crystal & symmetry & functional & remark & magnetic moment per atom [Bohr magnetons per atom] \\
\hline
orthorhombic Cs$_2$CaLu$_4$Te$_8$ (cesium calcium lutetium telluride) & No. 51 & r2SCAN+rVV10 & - & 0.00 \\
triclinic K$_{15}$NaZn$_8$Ge$_8$O$_{31}$(O$_2$) & No. 1 & r²SCAN & - & 0.00 \\
orthorhombic Bi$_2$MgSe$_4$ (bismuth magnesium selenide) & No. 74 & r²SCAN & - & 0.00 \\
orthorhombic TaSbO$_4$ & No. 33 & r²SCAN & - & 0.00 \\
cubic VRu$_8$Si$_7$ (vanadium ruthenium silicide) & No. 221 & r²SCAN & - & 0.00 \\
B20 CoGe & No. 198 & r²SCAN & the magnetic order is undecided & 0.00 \\
ZnZr6N3 & P21/m & r²SCAN & - & 0.00 \\
Zn15GeS16 & I-43m & r²SCAN & - & 0.00 \\
trigonal BeGe$_3$N$_3$F$_5$ & No. 162 & vdW-DF-cx & - & 0.00 \\
rhombohedral Li$_{12}$Al$_{13}$O$_{26}$ (lithium aluminum oxide) & No. 148 & r²SCAN & - & 0.00 \\
trigonal intermetallic TaRu$_2$ & No. 164 & r²SCAN & - & 0.00 \\
rhombohedral CoMn$_2$V$_3$O$_8$ (cobalt manganese vanadium oxide) & No. 166 & r²SCAN & the magnetic order is undecided & 0.00 \\
tetragonal Ti$_3$GaGe$_2$Sb$_2$Te & No. 115 & r²SCAN & - & 0.00 \\
tetragonal Cu$_2$InAlSe$_4$ (copper indium aluminum selenide) & No. 82 & HSE06 & - & 0.00 \\
cubic intermetallic La$_4$Ir$_3$ & No. 220 & r2SCAN+rVV10 & - & 0.00 \\
brucite Mg(OH)$_2$ & - & r²SCAN & - & 0.00 \\
rhombohedral Ti$_3$VO$_6$ (titanium vanadium oxide) & No. 146 & SCAN & - & 0.10 \\
tetragonal Ba$_{12}$HfO$_8$(O$_2$)$_6$ & No. 139 & r²SCAN & - & 0.00 \\
orthorhombic Ta$_3$WSi$_2$ (tantalum tungsten silicide) & No. 42 & r²SCAN & - & 0.00 \\
orthorhombic K$_2$ZnBe$_2$Te$_4$ (potassium zinc beryllium telluride) & No. 62 & r2SCAN+rVV10 & - & 0.00 \\
monoclinic intermetallic Cs$_2$Na$_{10}$Pt$_{13}$Cu$_{10}$ & No. 12 & PBEsol & - & 0.00 \\
tetragonal intermetallic Rh$_3$TlAl$_2$ & No. 123 & PBEsol & - & 0.00 \\
Ti4MoB2HTe & P4/mbm & r²SCAN & - & 0.00 \\
hexagonal intermetallic SrLa$_2$Ni$_9$In$_6$ & No. 191 & r²SCAN & - & 0.00 \\
orthorhombic PdCu$_5$Sb$_3$ (palladium copper antimonide) & No. 59 & r²SCAN & - & 0.00 \\
PdAlF7 & P21/c & r2SCAN+rVV10 & - & 0.00 \\
orthorhombic ScTi$_3$Pt$_3$AuGe$_4$ & No. 25 & PBEsol & - & 0.00 \\
Cd15PbGe8Si8P32 & P2 & r2SCANh & - & 0.00 \\
orthorhombic Ti$_7$Sn$_{16}$TeO$_{48}$ & No. 69 & HSE06 & - & 0.00 \\
rhombohedral Ca$_7$Pb$_2$Ge$_7$F$_{48}$ & No. 146 & r²SCAN & - & 0.00 \\
KZn15S15Cl & Pm & r2SCANh & - & 0.00 \\
monoclinic CuVMoS$_4$ (copper vanadium molybdenum sulfide) & No. 14 & r²SCAN & - & 0.00 \\